Calculated properties

formula & symmetry & case & method & result \\
\hline
GeBi4Se7 & P-3m1 & - & rev-vdW-DF2 & E$_{form}$ -0.36 eV per atom \\
Mg3Cd2ZnTe6 & P3m1 & - & r2SCAN & E$_{form}$ -0.80 eV per atom \\
C5H4N2O2 & P21/m & at 2 GPa & HISS & computed bandgap energy 4.82 eV \\
Li2CaGe & Fm-3m & - & HSE06 & bulk modulus K 40 GPa \\
Au$_3$CuIn$_2$ & P3m1 & - & BEEF-vdW & electronic density of states near the Fermi level (within about 0.2 eV) 0.326 states/eV per atom \\
Si$_4$CGe$_3$ & P3m1 & - & SevenNet-l3i5 (machine-learned potential) & bulk modulus K 72 GPa \\
NaGaPH & P6$_3$mc & - & r2SCAN & absorption edge at α = 10 μm⁻¹ 3.218 eV; reflectivity R(λ = 589 nm) 22.45 %; real refractive index (589 nm) 2.801; imaginary refractive index (589 nm) 0.000; real refractive index (193 nm) 2.107; imaginary refractive index (193 nm) 2.065 \\
Ru$_3$PtPdNi$_7$ & Pmmm & - & rMGGAC & electronic density of states near the Fermi level (within about 0.4 eV) 1.609 states/eV per atom \\